Calculations on the tetragonal SrThAsP(100) surface in I4_1md with r²SCAN+rVV10 yield a valence band maximum below the vacuum level of 4.02 eV.
Calculations on the orthorhombic Ca3Al2Sb4(100) surface in Pnnm with r2SCAN yield a valence band maximum below the vacuum level of 3.68 eV.
Calculations on the (100) surface of ScBr2Cl in C2/m with r²SCAN+rVV10 yield a valence band maximum below the vacuum level of 7.56 eV.
Calculations on the (0001) surface of BiGeTe3 in R-3 with r²SCAN+rVV10 yield a valence band maximum below the vacuum level of 5.24 eV.
Calculations on the (100) surface of TlAgTe in Pnma with r²SCAN+rVV10 yield a valence band maximum below the vacuum level of 4.37 eV.
With r²SCAN+rVV10, we obtain for the monoclinic CuCdBS3(010) surface in Cc a valence band maximum below the vacuum level of 5.52 eV.
With r²SCAN+rVV10, we obtain for the rhombohedral InSiTe3(0001) surface in R-3 a valence band maximum below the vacuum level of 5.52 eV.
Calculations on the (11-20) surface of BiMg2AlTe2 in P3m1 with r²SCAN+rVV10 yield a valence band maximum below the vacuum level of 5.15 eV.
With r²SCAN+rVV10, we obtain for the triclinic BiRe4S8Br2(001) surface in P-1 a valence band maximum below the vacuum level of 5.99 eV.
With r2SCAN, we obtain for the (11-20) surface of Ag3Au3Ge10P12 in R3m a valence band maximum below the vacuum level of 4.80 eV.
Calculations on the monoclinic CuZn2Au3Si2Te8(100) surface in P2 with r2SCAN yield a valence band maximum below the vacuum level of 5.46 eV.
Calculations on the tetragonal KPb4LaSe6(100) surface in I4_1/amd with r²SCAN+rVV10 yield a valence band maximum below the vacuum level of 4.54 eV.